According to LAK on r2SCAN geometries, an O atom (bonded to 1 In, 1 Ga and 2 Zn; 3.56 Å from the defect) at an O vacancy (charge 0; the missing O was bonded to 1 In, 1 Ga and 2 Zn; nearest metals Ga at 1.8 Å, In at 2.3 Å, Zn at 2.5 Å, Zn at 2.5 Å and Zn at 3.2 Å) in amorphous InGaZnO4 (remark: such values missed their lab check; a learned potential made the glass) has a ¹⁷O quadrupolar coupling constant C_Q of -2.09 MHz.

According to HSE06 on r2SCAN geometries, an O atom (bonded to 2 In and 1 Ga; 3.87 Å from the defect) at interstitial H (charge -1; as H on metal; nearest metals In at 1.9 Å, In at 2.0 Å, Ga at 2.8 Å, Ga at 3.2 Å and In at 3.4 Å) in In-Ga-O in the amorphous phase (In:Ga at. ratio 3:1) (remark: such values missed their lab check; a learned potential made the glass; usually not the lowest form at this charge) has a ¹⁷O quadrupolar coupling constant C_Q of 5.45 MHz.

At the LAK on r2SCAN geometries level, an O atom (bonded to 1 In and 2 Zn; to 1 In and 3 Zn without the defect; 2.73 Å from the defect) at an O vacancy (charge +2; the missing O was bonded to 1 In, 1 Ga and 2 Zn; nearest metals In at 2.2 Å, Zn at 2.6 Å, Zn at 2.8 Å, Ga at 2.9 Å and Zn at 3.0 Å) in In-Ga-Zn oxide (amorphous, 5:1:6 metal atomic ratio) (remark: such values missed their lab check; a learned potential made the glass; the structure isn't a minimum in HSE06) shows a ¹⁷O quadrupolar coupling constant C_Q of 4.60 MHz.

According to r²SCAN, an O atom (bonded to 3 In and 1 Zn; 3.89 Å from the defect) at interstitial H (charge -1; as a hydroxyl; nearest metals In at 2.4 Å, In at 2.5 Å, In at 2.8 Å, In at 2.9 Å and In at 2.9 Å) in In-Ga-Zn oxide (amorphous, 4:1:1 metal atomic ratio) (remark: such values missed their lab check; a learned potential made the glass; it may ionize in a larger cell; metals trap two of the electrons, and in HSE06 such forms are almost never as stable as charge +1; includes a lasting rearrangement of the glass) has a ¹⁷O quadrupolar coupling constant C_Q of -2.68 MHz and an EFG asymmetry parameter η of 0.68.

According to r²SCAN, an O atom (bonded to 3 In; 3.00 Å from the defect) (the higher in coupling of 2 such) at an O vacancy (charge 0; the missing O was bonded to 3 In and 1 Zn; nearest metals Zn at 1.6 Å, In at 2.0 Å, In at 2.2 Å, In at 2.4 Å and In at 3.6 Å) in amorphous In-Ga-Zn oxide (In:Ga:Zn = 5:1:3) (remark: such values missed their lab check; a learned potential made the glass; it may ionize in a larger cell) has a ¹⁷O quadrupolar coupling constant C_Q of 4.67 MHz and an EFG asymmetry parameter η of 0.22.

At the r²SCAN level, an O atom (bonded to 2 In and 1 Ga; 3.19 Å from the defect) at an O vacancy holding two H (charge 0; as two H on metals; the missing O was bonded to 2 In and 2 Ga; nearest metals Ga at 1.7 Å, Ga at 2.2 Å, In at 2.4 Å, In at 2.4 Å and Zn at 3.6 Å) in In-Ga-Zn oxide (amorphous, 4:2:3 metal atomic ratio) (remark: such values missed their lab check; a learned potential made the glass) shows a ¹⁷O quadrupolar coupling constant C_Q of 5.11 MHz and an EFG asymmetry parameter η of 0.23.

According to HSE06 on r2SCAN geometries, an O atom (bonded to 3 In and 1 Zn at 2.00 to 2.23 Å) in In-Zn-O in the amorphous phase (In:Zn at. ratio 1:1) (defect-free, melt-quenched sample 1) (remark: such values missed their lab check; a learned potential made the glass) has a ¹⁷O quadrupolar coupling constant C_Q of -1.86 MHz.

At the HSE06 on r2SCAN geometries level, an O atom (bonded to 1 In, 1 Ga and 1 Zn; 3.34 Å from the defect) at interstitial H (charge +1; as a hydroxyl; nearest metals Zn at 2.3 Å, Ga at 2.4 Å, Zn at 2.9 Å, Zn at 3.0 Å and In at 3.0 Å) in In-Ga-Zn oxide (amorphous, 2:1:1 metal atomic ratio) (remark: such values missed their lab check; a learned potential made the glass; the structure isn't a minimum in HSE06) shows a ¹⁷O quadrupolar coupling constant C_Q of 5.64 MHz.

At the LAK on r2SCAN geometries level, an O atom (bonded to 1 In, 1 Ga and 2 Zn; 3.04 Å from the defect) at an O vacancy holding one H (charge -1; as H on metal; the missing O was bonded to 1 Ga and 3 Zn; nearest metals Ga at 1.6 Å, Zn at 1.6 Å, Ga at 2.0 Å, Ga at 3.2 Å and Ga at 3.3 Å) in In-Ga-Zn oxide (amorphous, 1:3:2 metal atomic ratio) (remark: such values missed their lab check; a learned potential made the glass; it may ionize in a larger cell; metals trap two of the electrons, and in HSE06 such forms are almost never as stable as charge +1) shows a ¹⁷O quadrupolar coupling constant C_Q of -2.70 MHz.

At the r²SCAN level, an O atom (bonded to 4 In; 3.91 Å from the defect) at interstitial H (charge -1; as H on metal; nearest metals In at 1.9 Å, In at 1.9 Å, In at 2.7 Å, In at 2.7 Å and In at 3.4 Å) in amorphous form of In2O3 (remark: such values missed their lab check; a learned potential made the glass; usually not the lowest form at this charge; includes a lasting rearrangement of the glass) shows a ¹⁷O quadrupolar coupling constant C_Q of -1.50 MHz and an EFG asymmetry parameter η of 0.43.

At the LAK on r2SCAN geometries level, an O atom (bonded to 1 In and 2 Ga; to 1 In and 3 Ga without the defect; 2.14 Å from the defect) at an O vacancy holding two H (charge +2; as one H on metal and a hydroxyl; the missing O was bonded to 2 In and 1 Ga; nearest metals In at 2.1 Å, In at 2.4 Å, Ga at 2.4 Å, Ga at 3.2 Å and Zn at 3.5 Å) in In-Ga-Zn oxide (amorphous, 3:1:2 metal atomic ratio) (remark: such values missed their lab check; a learned potential made the glass) shows a ¹⁷O quadrupolar coupling constant C_Q of 3.34 MHz.

At the HSE06 on r2SCAN geometries level, an O atom (bonded to 3 In and 1 Zn; 2.86 Å from the defect) at interstitial H (charge -1; as H on metal; nearest metals Zn at 1.6 Å, Zn at 1.7 Å, In at 3.0 Å, Zn at 3.3 Å and In at 3.4 Å) in In-Zn-O in the amorphous phase (In:Zn at. ratio 2:1) (remark: such values missed their lab check; a learned potential made the glass; usually not the lowest form at this charge) shows a ¹⁷O quadrupolar coupling constant C_Q of -1.24 MHz.

At the r2SCAN with semicore states level, an O atom (bonded to 1 In and 2 Ga at 1.86 to 2.20 Å) in amorphous In-Ga-Zn oxide (In:Ga:Zn = 1:2:1) (defect-free, quenched sample 2) (remark: such values missed their lab check; a learned potential made the glass) shows a ¹⁷O quadrupolar coupling constant C_Q of 5.88 MHz.

According to r²SCAN, an O atom (bonded to 1 In and 3 Zn; 2.68 Å from the defect) at interstitial H (charge -1; as H on metal; nearest metals Ga at 1.6 Å, Zn at 2.1 Å, Zn at 3.0 Å, In at 3.2 Å and Zn at 3.3 Å) in amorphous In-Ga-Zn oxide (In:Ga:Zn = 1:1:2) (remark: such values missed their lab check; a learned potential made the glass; usually not the lowest form at this charge; includes a lasting rearrangement of the glass) has a ¹⁷O quadrupolar coupling constant C_Q of 3.72 MHz and an EFG asymmetry parameter η of 0.57.